Computed values

With GLLB-SC, we obtain for a 2D slab of monoclinic Ge$_2$SSe (P2$_1$/m) (N = 3 layers) a conduction-band effective mass of 0.34 m₀.

Calculations on orthorhombic PtPdSi$_2$ (Pmc2$_1$) with SevenNet-0 (machine-learned potential) (remark: without LO-TO splitting) yield an ω$_{max}$(Γ) of 324 cm⁻¹.

With rev-vdW-DF2, we obtain for rhombohedral GeBi$_2$Te$_4$ (R3m) (remark: doubtful) a conduction-band effective mass of 0.13 m₀.

With GGA-PBE, we obtain for a Si dopant on an Al site (site 3 of 3) in monoclinic GaAl$_3$As$_4$ (P2/m) (on 1 of 12 sublattice sites) a N(E) within ~0.4 eV of E$_F$ of 0.324 states/eV per atom.

Calculations on a rhombohedral Ga$_3$Al$_2$P$_5$(11-20) slab (R3m) (5.8 Å thick film) with GGA-PBEsol yield an electron affinity χ of 5.1 eV.

With PET-MAD-S 1.6 (machine-learned potential), we obtain for Ba substituting for Cs in CsAgF3 (I4/mcm) (1 in 6) (remark: doubtful) a substitution energy E$_{sub}$ of -4.3 eV.

Calculations on a rhombohedral Al$_5$PAs$_4$(11-20) slab (R3m) (6.0 Å thick film) with GGA-PBEsol yield an electron affinity χ of 5.0 eV.

Calculations on a neutral Sn-site vacancy in a sheet of SnGeSe$_4$ (36-atom host supercell) with GGA-PBE (remark: doubtful) yield a work function Φ of 5.6 eV.

With LDA, we obtain for monoclinic HfTiNbN$_3$ (C2) a N(E) within ~0.4 eV of E$_F$ of 0.374 states/eV per atom.

Calculations on a (100) film of IrO2 (about 9 Å thick, with Se for the outermost O) with GGA-PBE yield a work function Φ of 4.9 eV.

Calculations on a gamma-TiAl(110) slab (8.0 Å thick film) with PET-MAD-S 1.6 (machine-learned potential) yield a surface formation energy of 1.9 J m-2.

With rVV10, we obtain for a corundum-type In$_2$O$_3$(0001) slab (12.1 Å thick film) a calculated bandgap of 1.2 eV. As measured, bulk In2O3 (corundum (α), R-3c) has an optical gap of 3.7 eV.